First-principles data

crystal	symmetry	functional	remark	theoretical Eg^dir [eV]
ScSeBr	R3m	HSE06	-	3.65
ErGaO₃ (erbium gallium oxide)	Cmcm	HSE06	4f levels left out	5.43